Simulation summary

Within r2SCAN meta-GGA, LaScGa2 (Fm-3m) is found to have a CIE L* of 82, a colour parameter a* of 0.00, a color parameter b* of 4 and a C* of 4.
Within r2SCAN meta-GGA, Ca3Ni7Ga2 (R-3m) is found to have a CIE L* of 81, a colour parameter a* of 0.00, a color parameter b* of 10 and a C* of 10.
rhombohedral Sc₄Ni₂CuAg (R3̄m) was studied in r2SCAN meta-GGA, where its CIE L* equals 69, its colour parameter a* equals -5, its color parameter b* equals 3 and its C* equals 6.
La2MgSnN (P4/mmm) was studied in r2SCAN meta-GGA, where its CIE L* equals 71, its colour parameter a* equals 4, its color parameter b* equals -2 and its C* equals 4.
orthorhombic ScZr₃Ru₄ (Pmmm) was studied in r2SCAN meta-GGA, where its CIE L* equals 76, its colour parameter a* equals 3, its color parameter b* equals 3 and its C* equals 4.
Within r2SCAN meta-GGA, hexagonal Nb₄GaC₂Sb (P6̄m2) is found to have a CIE L* of 78, a colour parameter a* of 1, a color parameter b* of 0.00 and a C* of 1.
cubic Hf₂Ir (Fd3̄m) was studied in r2SCAN meta-GGA, where its CIE L* equals 75, its colour parameter a* equals 5, its color parameter b* equals 0.00 and its C* equals 5.
Within r2SCAN meta-GGA, TiPd4Zn3 (Pmma) is found to have a CIE L* of 80, a colour parameter a* of -2, a color parameter b* of 2 and a C* of 3.
Within r2SCAN meta-GGA, tetragonal CaRhGeSi₂ (I4mm) is found to have a CIE L* of 78, a colour parameter a* of 8, a color parameter b* of 3 and a C* of 8.
Within r2SCAN meta-GGA, Gd3NiSi2 (Pnma) is found to have a CIE L* of 73, a colour parameter a* of 1, a color parameter b* of 2 and a C* of 2.
Within r2SCAN meta-GGA, cubic La₂Rh₆P (Fm3̄m) is found to have a CIE L* of 74, a colour parameter a* of 10, a color parameter b* of 4 and a C* of 10.
Within r2SCAN meta-GGA, orthorhombic Ti₃RhIr₂ (Cmmm) is found to have a CIE L* of 78, a colour parameter a* of 0.00, a color parameter b* of 1 and a C* of 1.
Within r2SCAN meta-GGA, tetragonal V₂RhPt (P4/mmm) is found to have a CIE L* of 84, a colour parameter a* of 0.00, a color parameter b* of 0.00 and a C* of 1.
hexagonal Sc₃Ru₃Ge₂Si (P6̄2m) was studied in r2SCAN meta-GGA, where its CIE L* equals 76, its colour parameter a* equals 5, its color parameter b* equals 2 and its C* equals 6.
Within r2SCAN meta-GGA, orthorhombic Ni₃PtSi₄ (Pmm2) is found to have a CIE L* of 77, a colour parameter a* of 0.00, a color parameter b* of 3 and a C* of 3.
tetragonal LaNiRuSi₂ (I4̄m2) was studied in r2SCAN meta-GGA, where its CIE L* equals 74, its colour parameter a* equals -3, its color parameter b* equals 3 and its C* equals 4.
Within r2SCAN meta-GGA, tetragonal YScZn₂ (P4/mmm) is found to have a CIE L* of 75, a colour parameter a* of 1, a color parameter b* of 2 and a C* of 2.
orthorhombic Th₂RhB₁₀ (Pbam) was studied in r2SCAN meta-GGA, where its CIE L* equals 67, its colour parameter a* equals 6, its color parameter b* equals 2 and its C* equals 7.
tetragonal BaAg₂BiS₄ (I4̄2m) was studied in r²SCAN+rVV10, where its CIE L* equals 64, its colour parameter a* equals -7, its color parameter b* equals 1 and its C* equals 7.
ScZr3O (Pm-3m) was studied in r2SCAN meta-GGA, where its CIE L* equals 84, its colour parameter a* equals -4, its color parameter b* equals 8 and its C* equals 9.
orthorhombic La₅CoAu₂ (Pbam) was studied in r2SCAN meta-GGA, where its CIE L* equals 82, its colour parameter a* equals 0.00, its color parameter b* equals 4 and its C* equals 4.
tetragonal LaIr₂As₂ (P4/nmm) was studied in r2SCAN meta-GGA, where its CIE L* equals 73, its colour parameter a* equals 3, its color parameter b* equals 3 and its C* equals 4.
trigonal Ca₃Pd₄Bi₂As₂ (P3̄m1) was studied in r2SCAN meta-GGA, where its CIE L* equals 79, its colour parameter a* equals -3, its color parameter b* equals 12 and its C* equals 13.
orthorhombic La₆IrZn₅ (Cmmm) was studied in r2SCAN meta-GGA, where its CIE L* equals 82, its colour parameter a* equals -3, its color parameter b* equals 1 and its C* equals 3.
tetragonal Fe₃AuAl₄ (P4/mmm) was studied in r2SCAN meta-GGA, where its CIE L* equals 75, its colour parameter a* equals 0.00, its color parameter b* equals 5 and its C* equals 5.
hexagonal Zr₅CSb₃ (P6₃/mcm) was studied in r2SCAN meta-GGA, where its CIE L* equals 76, its colour parameter a* equals 2, its color parameter b* equals 0.00 and its C* equals 2.
Within r²SCAN+rVV10, orthorhombic SnTe₂ (tin ditelluride) (Pbca) is found to have a CIE L* of 69, a colour parameter a* of 2, a color parameter b* of -4 and a C* of 5.
Within r2SCAN meta-GGA, trigonal LaPdPt₂Si₂ (P3̄m1) is found to have a CIE L* of 75, a colour parameter a* of 7, a color parameter b* of 10 and a C* of 12.
monoclinic Y₅ZrN₆ (C2/m) was studied in r2SCAN meta-GGA, where its CIE L* equals 50, its colour parameter a* equals -8, its color parameter b* equals -13 and its C* equals 16.
tetragonal ScTi₃Sb₂ (I4mm) was studied in r2SCAN meta-GGA, where its CIE L* equals 72, its colour parameter a* equals 4, its color parameter b* equals 4 and its C* equals 6.
Within r2SCAN meta-GGA, orthorhombic BaGa₂Sn₄ (Cmmm) is found to have a CIE L* of 86, a colour parameter a* of 1, a color parameter b* of -1 and a C* of 2.
tetragonal Ca₂Ir (I4/mcm) was studied in r2SCAN meta-GGA, where its CIE L* equals 70, its colour parameter a* equals 3, its color parameter b* equals 2 and its C* equals 3.